Computed values

(001)-oriented Nb₂HfO₆ surface [P4₂/mnm, #136], 13.4 Å thick by DFT (PBEsol) (remark: doubtful: the cells may differ in a second way, such as a distortion that only some of them made, so their differences needn't come from the stated change) -> theoretical band gap 0.0 eV
Al₂B₄P₃N₃ [C2, #5] by DFT (PBE) -> theoretical band gap 0.0 eV
MoW₂O₉ [Cmmm, #65] by B3LYP -> theoretical band gap 1.7 eV
LaBi, (001)-cut slab, ~10 Å thick, outermost La replaced by Ga by hybrid DFT (HSE06) -> theoretical band gap 0.0 eV